- aqueous In(OH)2(H2O)-PH2 + HF reaction (In–P cleavage, InP cluster model), 4 additional explicit H₂O, etchant at 1 mol L⁻¹, path starting with binding of the new group at the metal center: r2SCAN-D4/SMD//B3LYP-D4 (remark: this method missed its lab check; the change with temperature is unreliable; the metal has fewer neighbors than in many solids, so may react far more easily than its film; the metal may hold too few waters; ωB97M-V's barriers on metals are below measured ones) log₁₀(k_TST/s⁻¹) per bond (80 °C, [etchant] = 1 M) 2.3
- the aqueous cleavage of the Hf-O bond of Hf(OH)3-OTi(OH)3 (a cluster model of doped or mixed HfO2) by HF with H3O⁺, 3 further explicit waters, etchant at 1 mol/L, its parts already together, a path on which the metal first binds the new group: ωB97M-V/SMD//B3LYP-D4 (remark: this method missed its lab check; the metal has fewer neighbors than in many solids, so may react far more easily than its film; the metal may hold too few waters; ωB97M-V's barriers on metals are below measured ones; forms with a further bridge, which can be much lower, were left out) log₁₀(k_TST/s⁻¹) per bond (25 °C, [preassociated etchant] = 1 M) 0.5
- the aqueous cleavage of the Si-O bond of Si(OH)3-OSi(CH3)3 (a cluster model of a silylated oxide or low-k film) by HF with H3O⁺, 3 further explicit waters, etchant at 1 mol/L, its parts already together, associative path: ωB97M-V/C-PCM//B3LYP-D4 (remark: this method missed its lab check; the change with temperature is unreliable) log₁₀(k_TST/s⁻¹) per bond (80 °C, [preassociated etchant] = 1 M) -0.1
- the aqueous cleavage of the Hf-O bond of Hf(OH)3-OHf(OH)3 (a cluster model of HfO2) by H3PO4, no further explicit waters, etchant at 1 mol/L, a path on which the metal first binds the new group: LC-ωPBE-D3(BJ)/SMD//B3LYP-D4 (remark: this method missed its lab check; the change with temperature is unreliable; the metal has fewer neighbors than in many solids, so may react far more easily than its film; the metal may hold too few waters; ωB97M-V's barriers on metals are below measured ones; forms with a further bridge, which can be much lower, were left out) log₁₀(k_TST/s⁻¹) per bond (80 °C, [etchant] = 1 M) 3.4, log₁₀(k_TST/s⁻¹) per bond (160 °C, [etchant] = 1 M) 5.0
- reaction SiF3-SiH2PH2 + HF2⁻ in water that cleaves the Si-Si bond (cluster model of P-doped silicon), 3 extra explicit H2O, [etchant] = 1 M, associative pathway: LC-ωPBE-D3(BJ)/SMD//B3LYP-D4 (remark: this method missed its lab check; the change with temperature is unreliable) log₁₀(k_TST/s⁻¹) per bond (80 °C, [etchant] = 1 M) 1.6
- aqueous cleavage of the In-O bond of In(OH)2(H2O)-OGa(OH)2(H2O) (a cluster model of an oxide of In, Ga, Zn or Sn, such as IGZO or ITO) by H2O2 (keeping its O-O bond), 3 additional explicit H₂O, etchant at 1 mol L⁻¹, path starting with binding of the new group at the metal center: PBE0-D3(BJ)/SMD//B3LYP-D4 (remark: this method missed its lab check; the change with temperature is unreliable; the metal has fewer neighbors than in many solids, so may react far more easily than its film; the metal may hold too few waters; ωB97M-V's barriers on metals are below measured ones; forms with a further bridge, which can be much lower, were left out) log₁₀(k_TST/s⁻¹) per bond (80 °C, [etchant] = 1 M) 6.4
- Ti-O bond breaking by F⁻(aq) in TiO2 modeled as a Ti(OH)3-OTi(OH)3 cluster, explicit solvation +1 H₂O, etchant 1 mol·L⁻¹, initial binding of the incoming group at the metal: ωB97M-V/C-PCM//B3LYP-D4 (remark: this method missed its lab check; the change with temperature is unreliable; the metal has fewer neighbors than in many solids, so may react far more easily than its film; the metal may hold too few waters; with so few waters the barrier may be far off; ωB97M-V's barriers on metals are below measured ones; forms with a further bridge, which can be much lower, were left out) log₁₀(k_TST/s⁻¹) per bond (80 °C, [etchant] = 1 M) 7.0
- Si–Si oxidation by HO2⁻(aq) in silicon modeled as the SiH2(OH)-SiF3 cluster, stepwise oxidative pathway, 1 M etchant, 3 added explicit waters: DLPNO-CCSD(T)/CBS//B3LYP-D4 plus ωB97M-V/SMD solvation (remark: this method missed its lab check; the change with temperature is unreliable; counts from a minimum that may not be reached) log₁₀(k_TST/s⁻¹) per bond (80 °C, [etchant] = 1 M) 2.7
- wet-etch step cleaving the Ge-H bond of Ge(SiH3)3-H (SiGe cluster model) with HF and H3O⁺ in water, microsolvated by 3 additional H2O, c(preassociated etchant) = 1 mol/L, direct path without an adduct: PBE0-D3(BJ)/SMD//B3LYP-D4 (remark: this method missed its lab check; the change with temperature is unreliable; ωB97M-V's barriers for Ge and SiGe are far above those from measured etch rates) log₁₀(k_TST/s⁻¹) per bond (80 °C, [preassociated etchant] = 1 M) -9.5
- the aqueous cleavage of the Ge-Ge bond of GeH(GeH3)2-GeH3 (a cluster model of germanium) by HF2⁻ with NH4⁺, 3 further explicit waters, etchant at 1 mol/L, its parts already together, direct path with no adduct: r2SCAN-D4/SMD//B3LYP-D4 (remark: this method missed its lab check; the change with temperature is unreliable; rough, as its top isn't a saddle; ωB97M-V's barriers for Ge and SiGe are far above those from measured etch rates) log₁₀(k_TST/s⁻¹) per bond (80 °C, [preassociated etchant] = 1 M) -11.8
- wet-etch step in which aqueous HF2⁻ cleaves the SiC or SiCO model cluster Si(OH)3-CH2Si(OH)3 at the Si-C bond, 3 extra explicit H2O, [etchant] = 1 M, associative pathway: LC-ωPBE-D3(BJ)/SMD//B3LYP-D4 (remark: this method missed its lab check; the change with temperature is unreliable) log₁₀(k_TST/s⁻¹) per bond (80 °C, [etchant] = 1 M) -12.3
- the aqueous cleavage of the Si-Si bond of SiH2(SiH3)-SiH3 (a cluster model of silicon) by F⁻, no further explicit waters, etchant at 1 mol/L, associative path: LC-ωPBE-D3(BJ)/SMD//B3LYP-D4 (remark: this method missed its lab check; the change with temperature is unreliable; rough, as its top isn't a saddle; with so few waters the barrier may be far off) log₁₀(k_TST/s⁻¹) per bond (80 °C, [etchant] = 1 M) 3.1
- Si–N bond cleavage in Si(OH)F2-NHSiH3 (a silicon nitride cluster model) by HF2⁻ with NH4⁺ in aqueous solution, associative route in 1 M pre-associated etchant with 3 extra explicit solvent waters: ωB97M-V/C-PCM//B3LYP-D4 (remark: this method missed its lab check; the change with temperature is unreliable; ωB97M-V's Si-N barriers are far below those from measured etch rates) log₁₀(k_TST/s⁻¹) per bond (80 °C, [preassociated etchant] = 1 M) 6.8
- aqueous cleavage of the Si-O bond of Si(CH=CH2)(CH3)2-OSiH3 (a cluster model of a silylated oxide or low-k film) by water, pure water, 3 explicit water molecules added, direct reaction, no adduct formed: ωB97M-V/C-PCM//B3LYP-D4 (remark: this method missed its lab check; the change with temperature is unreliable) log₁₀(k_TST/s⁻¹) per bond (pure H₂O, 80 °C) -11.3, log₁₀(k_TST/s⁻¹) per bond (pure H₂O, 160 °C) -8.6
- aqueous-phase Si–H bond scission by H2O with NH3 assistance in the Si model cluster Si(SiH3)2F-H, 3 extra explicit H2O, [etchant] = 1 M, associative pathway: DLPNO-CCSD(T)/CBS//B3LYP-D4 plus ωB97M-V/SMD solvation (remark: this method missed its lab check; the change with temperature is unreliable) log₁₀(k_TST/s⁻¹) per bond (80 °C, [etchant] = 1 M) 1.3
- Hf–O bond cleavage in the hafnium silicate cluster model Hf(OSiH3)2(OH)–OSiH3 by HF with H3O⁺ in aqueous solution, 1 M pre-complexed etchant, +3 explicit H2O, new metal-ligand bond forms first: LC-ωPBE-D3(BJ)/SMD//B3LYP-D4 (remark: this method missed its lab check; the change with temperature is unreliable; the metal has fewer neighbors than in many solids, so may react far more easily than its film; the metal may hold too few waters; ωB97M-V's barriers on metals are below measured ones; forms with a further bridge, which can be much lower, were left out) log₁₀(k_TST/s⁻¹) per bond (80 °C, [preassociated etchant] = 1 M) 7.6
- aqueous Al(OH)2(H2O)-NH2 + HF reaction (Al–N cleavage, AlN cluster model), 3 additional explicit H₂O, etchant at 1 mol L⁻¹, path starting with binding of the new group at the metal center: DLPNO-CCSD(T)/CBS//B3LYP-D4 plus ωB97M-V/SMD solvation (remark: this method missed its lab check; the change with temperature is unreliable; the metal has fewer neighbors than in many solids, so may react far more easily than its film; the metal may hold too few waters; ωB97M-V's barriers on metals are below measured ones) log₁₀(k_TST/s⁻¹) per bond (80 °C, [etchant] = 1 M) 7.0
- scission of the Si-N bond of SiH(OH)2-NHSiH3 (a Si3N4 model cluster) by H2PO4⁻ in aqueous solution, 3 extra explicit H2O, [etchant] = 1 M, associative pathway: LC-ωPBE-D3(BJ)/SMD//B3LYP-D4 (remark: this method missed its lab check; the change with temperature is unreliable; ωB97M-V's Si-N barriers are far below those from measured etch rates) log₁₀(k_TST/s⁻¹) per bond (80 °C, [etchant] = 1 M) 3.1, log₁₀(k_TST/s⁻¹) per bond (160 °C, [etchant] = 1 M) 2.9
- aqueous-phase Si–H bond breaking induced by F⁻ in the Si(SiH3)3–H cluster representing Si, 2 extra explicit H2O, [etchant] = 1 M, associative pathway: DLPNO-CCSD(T)/CBS//B3LYP-D4 plus ωB97M-V/SMD solvation (remark: this method missed its lab check; the change with temperature is unreliable) log₁₀(k_TST/s⁻¹) per bond (80 °C, [etchant] = 1 M) -4.6
- Si-Ge bond oxidation in SiGe (modeled as a Si(OH)3-Ge(GeH3)3 cluster) by peracetic acid (PAA) in aqueous solution, stepwise oxidative pathway, 1 M etchant, 3 added explicit waters: LC-ωPBE-D3(BJ)/SMD//B3LYP-D4 (remark: this method missed its lab check; the change with temperature is unreliable; ωB97M-V's barriers for Ge and SiGe are far above those from measured etch rates) log₁₀(k_TST/s⁻¹) per bond (80 °C, [etchant] = 1 M) -1.5
- HF2⁻ attack on a Si(OH)2F-OSi(OH)3 cluster representing SiO2 with Si–O bond rupture in aqueous medium, without additional explicit water molecules, etchant 1 mol L⁻¹, associative route: PBE0-D3(BJ)/SMD//B3LYP-D4 (remark: this method missed its lab check; the change with temperature is unreliable; with so few waters the barrier may be far off) log₁₀(k_TST/s⁻¹) per bond (80 °C, [etchant] = 1 M) 6.5
- oxidation of the Si-Si bond of cluster-model SiGe, SiF3-Si(SiH3)(GeH3)2, by the HO2⁻ ion in water, stepwise oxidative pathway, 1 M etchant, 3 added explicit waters: r2SCAN-D4/SMD//B3LYP-D4 (remark: this method missed its lab check; the change with temperature is unreliable) log₁₀(k_TST/s⁻¹) per bond (80 °C, [etchant] = 1 M) 7.8
- aqueous cleavage of the Si-O bond of Si(CH=CH2)(CH3)2-OSiH3 (a cluster model of a silylated oxide or low-k film) by HF, 3 extra explicit H2O, [etchant] = 1 M, associative pathway: LC-ωPBE-D3(BJ)/SMD//B3LYP-D4 (remark: this method missed its lab check; the change with temperature is unreliable) log₁₀(k_TST/s⁻¹) per bond (80 °C, [etchant] = 1 M) -3.7
- wet chemical oxidation of the Si-Ge bond in SiGe (cluster model Si(GeH3)(OH)2-GeH3) by HO2⁻ in water, stepwise oxidation, etchant concentration 1 mol/L, no extra explicit H2O: r2SCAN-D4/SMD//B3LYP-D4 (remark: this method missed its lab check; the change with temperature is unreliable; with so few waters the barrier may be far off; ωB97M-V's barriers for Ge and SiGe are far above those from measured etch rates) log₁₀(k_TST/s⁻¹) per bond (80 °C, [etchant] = 1 M) 7.3
- aqueous cleavage of the Si-O bond of Si(OH)3-OB(OH)3⁻ (a cluster model of borosilicate glass) by HF2⁻ with NH4⁺, associative route in 1 M pre-associated etchant with 3 extra explicit solvent waters: ωB97M-V/C-PCM//B3LYP-D4 (remark: this method missed its lab check; the change with temperature is unreliable) log₁₀(k_TST/s⁻¹) per bond (80 °C, [preassociated etchant] = 1 M) 5.9
- the aqueous cleavage of the Sn-O bond of Sn(OH)-OSnOH (a cluster model of SnO) by H2O2 (keeping its O-O bond), 3 further explicit waters, etchant at 1 mol/L, a path on which the metal first binds the new group: LC-ωPBE-D3(BJ)/SMD//B3LYP-D4 (remark: this method missed its lab check; the change with temperature is unreliable; the metal has fewer neighbors than in many solids, so may react far more easily than its film; the metal may hold too few waters; ωB97M-V's barriers on metals are below measured ones; forms with a further bridge, which can be much lower, were left out) log₁₀(k_TST/s⁻¹) per bond (80 °C, [etchant] = 1 M) 7.1
- aqueous cleavage of the Si-B bond of SiH2(OH)-BH3⁻ (a cluster model of boron-doped silicon) by HF2⁻ with NH4⁺, microsolvated by 3 additional H2O, c(preassociated etchant) = 1 mol/L, direct path without an adduct: LC-ωPBE-D3(BJ)/SMD//B3LYP-D4 (remark: this method missed its lab check; the change with temperature is unreliable) log₁₀(k_TST/s⁻¹) per bond (80 °C, [preassociated etchant] = 1 M) -1.6
- OH⁻ attack on an In(OH)2(H2O)-NHIn(OH)2(H2O) cluster representing InN with In–N bond rupture in aqueous medium, hydrolysis reaction, 3 additional explicit waters, etchant concentration 1 mol/L: PBE0-D3(BJ)/SMD//B3LYP-D4 (remark: this method missed its lab check; the change with temperature is unreliable; the metal has fewer neighbors than in many solids, so may react far more easily than its film; the metal may hold too few waters; ωB97M-V's barriers on metals are below measured ones; forms with a further bridge, which can be much lower, were left out) log₁₀(k_TST/s⁻¹) per bond (80 °C, [etchant] = 1 M) 3.7
- Si–Si bond scission by OH⁻ in water for the silicon model cluster Si(SiH3)(OH)2–SiH3, without additional explicit water molecules, etchant 1 mol L⁻¹, associative route: r2SCAN-D4/SMD//B3LYP-D4 (remark: this method missed its lab check; the change with temperature is unreliable; with so few waters the barrier may be far off) log₁₀(k_TST/s⁻¹) per bond (80 °C, [etchant] = 1 M) 4.2
- aqueous oxidation of the Si-H bond of Si(OSiH3)2(SiH3)-H (a cluster model of silicon's native oxide) by H2O2 with F⁻, 1 mol dm⁻³ preassociated etchant, 3 further water molecules treated explicitly, oxidation in more than one elementary step: LC-ωPBE-D3(BJ)/SMD//B3LYP-D4 (remark: this method missed its lab check; the change with temperature is unreliable) log₁₀(k_TST/s⁻¹) per bond (80 °C, [preassociated etchant] = 1 M) -4.8
- the aqueous oxidation of the Si-H bond of SiH(SiH3)F-H (a cluster model of silicon) by H2O2, 3 further explicit waters, etchant at 1 mol/L, multistep oxidation: ωB97M-V/C-PCM//B3LYP-D4 (remark: this method missed its lab check; the change with temperature is unreliable) log₁₀(k_TST/s⁻¹) per bond (80 °C, [etchant] = 1 M) -6.6
- the aqueous cleavage of the Al-N bond of Al(OH)2(H2O)-NHAl(OH)2(H2O) (a cluster model of AlN) by H3PO4, 3 further explicit waters, etchant at 1 mol/L, a path on which the metal first binds the new group: LC-ωPBE-D3(BJ)/SMD//B3LYP-D4 (remark: this method missed its lab check; the change with temperature is unreliable; the metal has fewer neighbors than in many solids, so may react far more easily than its film; the metal may hold too few waters; ωB97M-V's barriers on metals are below measured ones; forms with a further bridge, which can be much lower, were left out) log₁₀(k_TST/s⁻¹) per bond (80 °C, [etchant] = 1 M) 3.9, log₁₀(k_TST/s⁻¹) per bond (160 °C, [etchant] = 1 M) 5.7